K$_{4}$ZrTe$_{4}$ (P4$_{2}$/nmc)
functional: r2SCAN+rVV10
vibrational free energy (50 K): 16 meV/atom
vibrational free energy (100 K): 7 meV/atom
vibrational free energy (200 K): -26 meV/atom
vibrational free energy (298 K): -71 meV/atom
vibrational free energy (600 K): -252 meV/atom
vibrational free energy (1000 K): -553 meV/atom

Ca$_{5}$MnSe$_{6}$ (C2/m)
functional: r2SCAN+rVV10
vibrational free energy (50 K): 27 meV/atom
vibrational free energy (100 K): 23 meV/atom
vibrational free energy (200 K): 3 meV/atom
vibrational free energy (298 K): -29 meV/atom
vibrational free energy (600 K): -169 meV/atom
vibrational free energy (1000 K): -415 meV/atom

Rb$_{2}$Hg(SeO$_{3}$)$_{2}$ (R-3m)
functional: r2SCAN
vibrational free energy (50 K): 50 meV/atom
vibrational free energy (100 K): 45 meV/atom
vibrational free energy (200 K): 26 meV/atom
vibrational free energy (298 K): -2 meV/atom
vibrational free energy (600 K): -127 meV/atom
vibrational free energy (1000 K): -348 meV/atom

ZnMnTe$_{2}$ (R3m)
functional: r2SCAN+rVV10
vibrational free energy (50 K): 22 meV/atom
vibrational free energy (100 K): 15 meV/atom
vibrational free energy (200 K): -11 meV/atom
vibrational free energy (298 K): -50 meV/atom
vibrational free energy (600 K): -211 meV/atom
vibrational free energy (1000 K): -484 meV/atom

CuWO4 (P-1)
functional: r2SCAN
vibrational free energy (50 K): 71 meV/atom
vibrational free energy (100 K): 70 meV/atom
vibrational free energy (200 K): 60 meV/atom
vibrational free energy (298 K): 43 meV/atom
vibrational free energy (600 K): -44 meV/atom
vibrational free energy (1000 K): -213 meV/atom

MgMnSbO$_{6}$ (P-31c)
functional: r2SCAN+U
vibrational free energy (50 K): 71 meV/atom
vibrational free energy (100 K): 70 meV/atom
vibrational free energy (200 K): 62 meV/atom
vibrational free energy (298 K): 48 meV/atom
vibrational free energy (600 K): -30 meV/atom
vibrational free energy (1000 K): -189 meV/atom

C15b HfNi$_{5}$
functional: r2SCAN
vibrational free energy (50 K): 35 meV/atom
vibrational free energy (100 K): 32 meV/atom
vibrational free energy (200 K): 15 meV/atom
vibrational free energy (298 K): -12 meV/atom
vibrational free energy (600 K): -138 meV/atom
vibrational free energy (1000 K): -364 meV/atom

GdFe(CN)$_{6}$·4H$_{2}$O (Cmcm)
functional: r2SCAN+rVV10
vibrational free energy (50 K): 163 meV/atom
vibrational free energy (100 K): 161 meV/atom
vibrational free energy (200 K): 152 meV/atom
vibrational free energy (298 K): 138 meV/atom
vibrational free energy (600 K): 65 meV/atom
vibrational free energy (1000 K): -77 meV/atom

pyrite-type ruthenium diselenide
functional: r2SCAN
vibrational free energy (50 K): 38 meV/atom
vibrational free energy (100 K): 36 meV/atom
vibrational free energy (200 K): 23 meV/atom
vibrational free energy (298 K): 0.0 meV/atom
vibrational free energy (600 K): -114 meV/atom
vibrational free energy (1000 K): -325 meV/atom

ordered Sc$_{1.5}$Al$_{0.5}$N (P6$_{3}$/mmc)
functional: r2SCAN
vibrational free energy (50 K): 60 meV/atom
vibrational free energy (100 K): 59 meV/atom
vibrational free energy (200 K): 51 meV/atom
vibrational free energy (298 K): 35 meV/atom
vibrational free energy (600 K): -51 meV/atom
vibrational free energy (1000 K): -222 meV/atom

AgTeO$_{3}$ (P2$_{1}$/m)
functional: r2SCAN
vibrational free energy (50 K): 56 meV/atom
vibrational free energy (100 K): 52 meV/atom
vibrational free energy (200 K): 37 meV/atom
vibrational free energy (298 K): 13 meV/atom
vibrational free energy (600 K): -97 meV/atom
vibrational free energy (1000 K): -300 meV/atom

V$_{3}$O$_{2}$F$_{5}$ (Immm)
functional: r2SCAN+U
vibrational free energy (50 K): 64 meV/atom
vibrational free energy (100 K): 62 meV/atom
vibrational free energy (200 K): 54 meV/atom
vibrational free energy (298 K): 38 meV/atom
vibrational free energy (600 K): -49 meV/atom
vibrational free energy (1000 K): -219 meV/atom

B20 iron germanide
functional: r2SCAN
vibrational free energy (50 K): 33 meV/atom
vibrational free energy (100 K): 30 meV/atom
vibrational free energy (200 K): 14 meV/atom
vibrational free energy (298 K): -13 meV/atom
vibrational free energy (600 K): -139 meV/atom
vibrational free energy (1000 K): -365 meV/atom

La2ReO5 (I4/m)
functional: r2SCAN
vibrational free energy (50 K): 56 meV/atom
vibrational free energy (100 K): 54 meV/atom
vibrational free energy (200 K): 43 meV/atom
vibrational free energy (298 K): 23 meV/atom
vibrational free energy (600 K): -75 meV/atom
vibrational free energy (1000 K): -262 meV/atom

Ba$_{4}$BiSbO (I4mm)
functional: r2SCAN+rVV10
vibrational free energy (50 K): 17 meV/atom
vibrational free energy (100 K): 8 meV/atom
vibrational free energy (200 K): -24 meV/atom
vibrational free energy (298 K): -67 meV/atom
vibrational free energy (600 K): -246 meV/atom
vibrational free energy (1000 K): -542 meV/atom

MnRh$_{2}$Te$_{2}$Se$_{2}$ (C2/m)
functional: r2SCAN
vibrational free energy (50 K): 26 meV/atom
vibrational free energy (100 K): 22 meV/atom
vibrational free energy (200 K): 1 meV/atom
vibrational free energy (298 K): -32 meV/atom
vibrational free energy (600 K): -176 meV/atom
vibrational free energy (1000 K): -426 meV/atom

Ba$_{7}$Ir(BO$_{3}$)$_{6}$ (R-3)
functional: r2SCAN
vibrational free energy (50 K): 83 meV/atom
vibrational free energy (100 K): 80 meV/atom
vibrational free energy (200 K): 69 meV/atom
vibrational free energy (298 K): 50 meV/atom
vibrational free energy (600 K): -41 meV/atom
vibrational free energy (1000 K): -213 meV/atom

NiGa(BO$_{3}$)$_{2}$ (P-1)
functional: r2SCAN+U
vibrational free energy (50 K): 103 meV/atom
vibrational free energy (100 K): 102 meV/atom
vibrational free energy (200 K): 98 meV/atom
vibrational free energy (298 K): 88 meV/atom
vibrational free energy (600 K): 28 meV/atom
vibrational free energy (1000 K): -102 meV/atom

SmMgIn (P-62m)
functional: r2SCAN
vibrational free energy (50 K): 24 meV/atom
vibrational free energy (100 K): 19 meV/atom
vibrational free energy (200 K): -5 meV/atom
vibrational free energy (298 K): -41 meV/atom
vibrational free energy (600 K): -193 meV/atom
vibrational free energy (1000 K): -455 meV/atom

Y$_{6}$RhO$_{12}$ (R-3)
functional: r2SCAN
vibrational free energy (50 K): 61 meV/atom
vibrational free energy (100 K): 59 meV/atom
vibrational free energy (200 K): 50 meV/atom
vibrational free energy (298 K): 33 meV/atom
vibrational free energy (600 K): -56 meV/atom
vibrational free energy (1000 K): -230 meV/atom

Cs$_{2}$CaThTe$_{4}$ (P2/m)
functional: r2SCAN+rVV10
vibrational free energy (50 K): 15 meV/atom
vibrational free energy (100 K): 5 meV/atom
vibrational free energy (200 K): -28 meV/atom
vibrational free energy (298 K): -73 meV/atom
vibrational free energy (600 K): -257 meV/atom
vibrational free energy (1000 K): -562 meV/atom

gallium(II) sulfide (C2/m)
functional: r2SCAN+rVV10
vibrational free energy (50 K): 40 meV/atom
vibrational free energy (100 K): 37 meV/atom
vibrational free energy (200 K): 22 meV/atom
vibrational free energy (298 K): -3 meV/atom
vibrational free energy (600 K): -121 meV/atom
vibrational free energy (1000 K): -337 meV/atom

Ba2MnTeSe2 (Pnma)
functional: r2SCAN+rVV10
vibrational free energy (50 K): 20 meV/atom
vibrational free energy (100 K): 13 meV/atom
vibrational free energy (200 K): -15 meV/atom
vibrational free energy (298 K): -55 meV/atom
vibrational free energy (600 K): -221 meV/atom
vibrational free energy (1000 K): -500 meV/atom

Ca3ZnCoO6 (C2/c)
functional: r2SCAN+U
vibrational free energy (50 K): 61 meV/atom
vibrational free energy (100 K): 60 meV/atom
vibrational free energy (200 K): 52 meV/atom
vibrational free energy (298 K): 35 meV/atom
vibrational free energy (600 K): -52 meV/atom
vibrational free energy (1000 K): -223 meV/atom

Sr$_{4}$Hf$_{3}$SnO$_{12}$ (P-1)
functional: r2SCAN
vibrational free energy (50 K): 56 meV/atom
vibrational free energy (100 K): 54 meV/atom
vibrational free energy (200 K): 42 meV/atom
vibrational free energy (298 K): 22 meV/atom
vibrational free energy (600 K): -78 meV/atom
vibrational free energy (1000 K): -267 meV/atom

KCu4S3 (P4/mmm)
functional: r2SCAN
vibrational free energy (50 K): 27 meV/atom
vibrational free energy (100 K): 21 meV/atom
vibrational free energy (200 K): -2 meV/atom
vibrational free energy (298 K): -37 meV/atom
vibrational free energy (600 K): -186 meV/atom
vibrational free energy (1000 K): -443 meV/atom

Nd$_{2}$Ta$_{2}$O$_{7}$Cl$_{2}$ (C2/m)
functional: r2SCAN
vibrational free energy (50 K): 58 meV/atom
vibrational free energy (100 K): 57 meV/atom
vibrational free energy (200 K): 46 meV/atom
vibrational free energy (298 K): 26 meV/atom
vibrational free energy (600 K): -70 meV/atom
vibrational free energy (1000 K): -254 meV/atom

Gd3ZnAlS7 (P63)
functional: r2SCAN
vibrational free energy (50 K): 38 meV/atom
vibrational free energy (100 K): 34 meV/atom
vibrational free energy (200 K): 17 meV/atom
vibrational free energy (298 K): -11 meV/atom
vibrational free energy (600 K): -136 meV/atom
vibrational free energy (1000 K): -361 meV/atom

strontium nitrate (Pa-3)
functional: r2SCAN
vibrational free energy (50 K): 101 meV/atom
vibrational free energy (100 K): 98 meV/atom
vibrational free energy (200 K): 86 meV/atom
vibrational free energy (298 K): 67 meV/atom
vibrational free energy (600 K): -20 meV/atom
vibrational free energy (1000 K): -185 meV/atom

MgHgSi2P4 (I-4)
functional: r2SCAN
vibrational free energy (50 K): 51 meV/atom
vibrational free energy (100 K): 48 meV/atom
vibrational free energy (200 K): 35 meV/atom
vibrational free energy (298 K): 13 meV/atom
vibrational free energy (600 K): -94 meV/atom
vibrational free energy (1000 K): -292 meV/atom

TbPO4 (I41/amd)
functional: r2SCAN
vibrational free energy (50 K): 89 meV/atom
vibrational free energy (100 K): 88 meV/atom
vibrational free energy (200 K): 80 meV/atom
vibrational free energy (298 K): 66 meV/atom
vibrational free energy (600 K): -8 meV/atom
vibrational free energy (1000 K): -158 meV/atom

Zr$_{5}$Sn$_{3}$Se (P6$_{3}$/mcm)
functional: r2SCAN
vibrational free energy (50 K): 28 meV/atom
vibrational free energy (100 K): 24 meV/atom
vibrational free energy (200 K): 4 meV/atom
vibrational free energy (298 K): -27 meV/atom
vibrational free energy (600 K): -166 meV/atom
vibrational free energy (1000 K): -411 meV/atom